{"compound": "Cs2GeI4", "space_group": "I4/mmm", "system": "(100) slab, 8.7 Å thick layer", "method": "LDA", "conduction band minimum below the vacuum level [eV]": 3.9}
{"compound": "WMoS2Te2", "system": "neutral S-on-Te antisite (next to 2 Mo and 1 W) in a sheet, 36-atom cell", "method": "HSE12s", "remark": "doubtful", "conduction band minimum below the vacuum level [eV]": 3.3}
{"compound": "HgP2", "space_group": "P4_32_12", "system": "(001) slab, 19.6 Å thick layer", "method": "r²SCAN", "conduction band minimum below the vacuum level [eV]": 3.4}
{"compound": "chromia (Cr2O3)", "space_group": "Immm", "system": "(010) slab, 7.7 Å thick layer", "method": "r²SCAN", "remark": "not the ground state", "conduction band minimum below the vacuum level [eV]": 3.5, "experiment": "Cr2O3 (R-3c): electron affinity = 3.93 eV"}
{"compound": "B-Ta2O5", "space_group": "C2/c", "system": "(001) surface, 8.0 Å film", "method": "PBEsol", "conduction band minimum below the vacuum level [eV]": 5.4, "experiment": "Ta2O5 (phase not stated): electron affinity = 3.2 eV"}
{"compound": "ZnPSeS2", "system": "sheet", "method": "r²SCAN", "conduction band minimum below the vacuum level [eV]": 3.8}
{"compound": "Mg2CdSe3", "space_group": "Cc", "system": "(010) slab, 12.7 Å thick layer", "method": "r²SCAN", "conduction band minimum below the vacuum level [eV]": 3.7}
{"compound": "MgCd2STe2", "space_group": "Imm2", "system": "(010) slab, 19.9 Å thick layer", "method": "optB86b-vdW", "conduction band minimum below the vacuum level [eV]": 4.3}
{"compound": "BPSe4", "space_group": "I-4", "system": "(100) surface, 11.2 Å film", "method": "r²SCAN", "conduction band minimum below the vacuum level [eV]": 4.0}
{"compound": "CdZn4Se4Te", "space_group": "Imm2", "system": "(010) slab, 6.2 Å thick layer", "method": "EV93", "conduction band minimum below the vacuum level [eV]": 3.3}
{"compound": "Sb4S2SeTe3", "space_group": "Cm", "system": "sheet, 2 ML", "method": "GAM", "remark": "doubtful", "conduction band minimum below the vacuum level [eV]": 5.7}
{"compound": "Zr5Te4", "space_group": "I4/m", "system": "(001) slab, 3.8 Å thick layer", "method": "LDA", "conduction band minimum below the vacuum level [eV]": 3.6}
{"compound": "InAl3P2Sb2", "space_group": "R3m", "system": "(11-20) slab, 10.5 Å thick layer", "method": "LDA", "conduction band minimum below the vacuum level [eV]": 4.5}
{"compound": "Rb3HCl2", "system": "(11-20) film, approximately 9 Å thick, {110} in cubic notation, with thallium replacing the outermost rubidium", "method": "PBEsol", "conduction band minimum below the vacuum level [eV]": 1.3}
{"compound": "Cd2Zn3S4Se", "space_group": "Imm2", "system": "(100) surface, 7.9 Å film", "method": "r²SCAN", "conduction band minimum below the vacuum level [eV]": 3.8}
{"compound": "SrV2O6", "space_group": "C2/c", "system": "(001) surface, 11.2 Å film", "method": "r²SCAN", "conduction band minimum below the vacuum level [eV]": 3.8}
{"compound": "Ga5P3Sb2", "space_group": "Imm2", "system": "(100) surface, 8.1 Å film", "method": "HSE06", "conduction band minimum below the vacuum level [eV]": 3.8}
{"compound": "Sr2Sb2Te", "space_group": "I4/mmm", "system": "(101) slab, 8.3 Å thick layer", "method": "r²SCAN", "conduction band minimum below the vacuum level [eV]": 2.4}
{"compound": "ZnPS3", "system": "neutral S monovacancy (site 2 of 3) in a sheet, supercell size: 30 atoms", "method": "r²SCAN", "remark": "doubtful", "conduction band minimum below the vacuum level [eV]": 3.7}
{"compound": "Ca2CdBi2", "space_group": "Cmc2_1", "system": "(010) slab, 17.5 Å thick layer", "method": "vdW-DF3-opt1", "conduction band minimum below the vacuum level [eV]": 3.1}
{"compound": "RbICl", "space_group": "P-1", "system": "(100) surface, 4.6 Å film", "method": "r2SCAN+D3(BJ)-ATM", "conduction band minimum below the vacuum level [eV]": 3.5}
{"compound": "In4GaPAs4", "space_group": "Cm", "system": "(010) slab, 8.4 Å thick layer", "method": "HLE16", "conduction band minimum below the vacuum level [eV]": 4.8}
{"compound": "NaTl2CrCl6", "space_group": "P-3m1", "system": "(11-20) surface, 13.8 Å film", "method": "r2SCAN+rVV10", "conduction band minimum below the vacuum level [eV]": 4.3}
{"compound": "BaAgBiSe3", "space_group": "P21/m", "system": "(010) surface, 4.3 Å film", "method": "r²SCAN", "conduction band minimum below the vacuum level [eV]": 3.0}